Zr$_{2}$V$_{3}$Ir (space group P6$_{3}$/mmc, hexagonal), (10-10) face, film thickness 13.3 Å; HSE12s; density of states N(E) averaged over approximately E$_{F}$ ± 0.2 eV: 0.842 states/eV per atom